Simulation summary

Calculations on Sb substituting for Te in HfTaSe3Te (P3m1) (1 in 4) with r2SCAN+D3(BJ) yield a lattice constant a of 3.665 Å, a unit-cell parameter c of 12.76 Å, a ⟨d⟩ from the doped site to its 3 NNs of 2.827 Å and a lattice volume change on a per-atom basis of -0.276 %.